1. NaBa3Sm3Si6O20 (space group Ama2): DFT-r2SCAN hole mass (along c) 5.4 m_e